First-principles data

monoclinic ZrO2 in P2_1/c, No. 14, Y–vacancy defect pair (Y_Zr–V_O), charge 0, spin 1/2, on the O site with 3 Zr at a mean 2.09 Å, about C1 symmetry, nucleus: O with 4 Zr at 2.09 to 2.27 Å, 4.99 Å from the atom with the most spin; HSE06; net p-electron spin within the atom's projector augmented-wave sphere: 0.005 electrons
polar orthorhombic HfO2 in Pca2_1, No. 29, C–Ti defect pair (C_O–Ti_Hf), charge -1, spin 1/2, on the O site with 3 Hf at a mean 2.10 Å, about C1 symmetry, nucleus: O with 4 Hf at 2.13 to 2.25 Å, 2.86 Å from the atom with the most spin; HSE06 (remark: this charge is never the stable one; the electron may be partly the host's own); net p-electron spin within the atom's projector augmented-wave sphere: 0.014 electrons
alpha-Al2O3 in R-3c, No. 167, Ca–Hf defect pair (Ca_Al–Hf_Al), charge +2, spin 1, about C1 symmetry, nucleus: O with 4 Al at 1.88 to 2.16 Å and 1 O at 2.13 Å, 7.15 Å from the atom with the most spin; HSE06; net p-electron spin within the atom's projector augmented-wave sphere: 0.409 electrons